Calculated properties

Crystal	Space group	Case	Functional	Remark	Result
HCOOH* dissociation to CHOH* + O* on CO/Rh(111) with 9.9 CO species/nm²	-	cell cross-section 1.01 nm^2	RPBE//rev-vdW-DF2	not checked against measurements	energy change of the surface reaction, each species adsorbed on its own 1.51 eV
amorphous InGaZnO4 with 6.9 OH per nm²	-	surface O atom (bonded to H and Ga, and to Ta of the adsorbate; 0.3 Å below the adsorbate-free surface's top heavy atom) beside the adsorbed product of the step O-TaCl4* + H2O → O-TaCl3(OH)* + HCl (earlier: TaCl5 binds at O-H and loses Cl as HCl), coverage 0.86 per nm²	r²SCAN ΔSCF on r²SCAN+rVV10 geometries	its lab check passed, but had no case like this; one small patch, and a learned potential made the glass; the surface is metastable, as it has a lower form; the product may have lower forms	E$_{B}$(O 1s) (adsorbate-free surface E$_{vac}$ = 0, calibrated to one experimental line) 537.66 eV; O 1s binding energy shift relative to the substrate peak 3.11 eV; initial-state term of ΔE$_{B}$(O 1s) relative to the substrate line 1.86 eV; final-state contribution to the O 1s core-level shift relative to the substrate peak 1.25 eV
the gas-phase ligand exchange Pt(MeCp)(CH3)3 + Al(CH3)3 → Pt(CH3)4 + Al(MeCp)(CH3)2	-	-	ωB97X-D3(BJ)	-	entropy change of the reaction at 298 K and 1 bar 5.5 J/(mol K); zero-point vibrational energy contribution to the heat of reaction -1.9 kJ/mol
CF$_{4}$ on Si(100)(2×1) with a single NH$_{2}$ and a single H on each dimer, the NH$_{2}$ groups aligned on one side of the row	-	undissociated, 0.85 molecules/nm²	r²SCAN+rVV10	not checked against measurements	E$_{slab}$+ads − E$_{slab}$ − E$_{ads}$,free -0.18 eV
CrB-type HfAl	-	-	r²SCAN	not checked against measurements	λ 0.439; a-axis transport EPC constant 0.576; b-axis transport EPC constant 0.465; transport EPC constant λ$_{tr}$ (c axis) 0.458; logarithmic average phonon frequency ω$_{log}$ 13.4 meV
amorphous Al2O3 with 7.2 OH per nm²	-	reaction MeSO3H → O3SMe* + H* (by O-H scission; MeSO3H = methanesulfonic acid), 1.11 nm² cell	rev-vdW-DF2//r²SCAN+rVV10	not checked against measurements; one patch of a glass that a learned potential made; the slab has a lower form	final-state energy with products adsorbed, relative to reactants at infinite separation -1.49 eV
[Sc(H$_{2}$O)$_{7}$]³⁺(aq) + NO$_{3}$⁻(aq) ⇌ [Sc(NO$_{3}$)(H$_{2}$O)$_{5}$]²⁺(aq) + 2 H$_{2}$O	-	ligand, in any protonation state: nitrate	DLPNO-CCSD(T)/CBS//B3LYP-D4 plus ωB97M-V/SMD solvation with no outer waters	the same calculation in ωB97M-V/SMD missed its lab check; the method's mean absolute error on like measurements is 9.5 log units	log10 of the complex formation constant at 25 °C 8.7
HfZrO4	P-1	Ge on Hf's site, an ordered alloy	G0W0@r²SCAN + r²SCAN relaxation energies	the host's gap may be too narrow; the carriers probably lie mostly on the host's atoms; not converged with the cell's size; not checked against measurements	(0/2-) CTL above the VBM 3.93 eV